Calculated properties

trititanium aluminide (Ti3Al) (I4/mmm), Va_{Al}⁰ center, periodic cell with 36 atoms / HISS / N(E) within ~0.4 eV of EF: 0.642 states/eV per atom
Ba8Ag2AsP (C2/m) / PET-MAD-S 1.6 (machine-learned potential) / formation energy per atom: -0.59 eV/atom
Ni-In-Sn compound Ni2InSn2 (Pmmn), (100) face, t_film = 8.8 Å / r2SCAN meta-GGA / work function: 4.45 eV
zirconium titanium molybdenum nitride Zr3TiMo2N6 (C2/m) / HSE06 hybrid DFT (remark: doubtful: it includes the strain energy of another functional's geometry) / formation energy per atom: -1.07 eV/atom